DFT results

1. BaThSb2 [I41/amd]: DFT-r2SCAN magnetic moment per atom 0.00 μ_B/atom
2. Zr5ZnSn3 intermetallic [#193], (10-10) slab: DFT-r2SCAN work function φ 4.36 eV